Compound & Space group & Case & Theory & Remark & Result & expt. \\
\hline
nickel iodide (NiI₂) & - & two-dimensional crystal & PW91+U & - & maximum spin magnetic moment on a single atom 1.578 μB & - \\
SiC & R-3m, No. 166 & - & AM05 & - & enthalpy of formation 0.08 eV/atom & SiC (phase not stated): formation enthalpy -62.76 kJ/mol (298 K) \\
Zn2SnGeO6 & R3 & +0.8% biaxial strain in the (10-10) plane & HSE06@PBE & - & calculated smallest valence-to-conduction band gap at the same k-point 3.125 eV & - \\
PtSSe & P-6m2, No. 187 & - & HSE03 & - & calculated electronic band gap 0.00 eV & - \\
potassium sodium chloride (K₂NaCl₃) & P-3m1, No. 164 & -1.2% biaxial strain parallel to (0001) & HSE06@PBE & - & calculated smallest valence-to-conduction band gap at the same k-point 6.305 eV & - \\
TiNiIn & Amm2 & - & SevenNet-l3i5 (machine-learned potential) & without LO-TO splitting & ω_max(Γ) 332 cm^-1 & - \\
InSbS₃ & - & two-dimensional crystal & rSCAN & doubtful: it includes the strain energy of another functional's geometry & enthalpy of formation -0.48 eV/atom & - \\
sodium tin oxide (Na₂Sn₂O₃) & R-3m, No. 166 & - & SevenNet-0 (machine-learned potential) & - & isotropic shear modulus μ (Hill approximation) 15.51 GPa; Young's modulus (Voigt–Reuss–Hill average) 39.23 GPa; C11 74.25 GPa; C12 22.12 GPa; C13 4.60 GPa; C33 49.45 GPa & - \\
Zn₄Sn₂SiGeO₁₂ & R3, No. 146 & P = 5 GPa & PBE & - & volume 10.2 Å³ per atom & - \\
rhenium molybdenum oxide (ReMoO₆) & P42₁2, No. 90 & - & PBE & doubtful: it includes the strain energy of another functional's geometry & enthalpy of formation -1.82 eV/atom & - \\
WNi & P4/mmm & +1.6% biaxial strain in the (001) plane, other dimensions held & CHGNet 0.3.0 (machine-learned potential) & - & E_strained − E_unstrained 10.52 meV/atom; average in-plane stress (tensile positive) 7.642 GPa & - \\
Ru3Pt & Pmm2 & - & PET-OMAD-S (machine-learned potential) & - & enthalpy of formation 0.06 eV/atom & - \\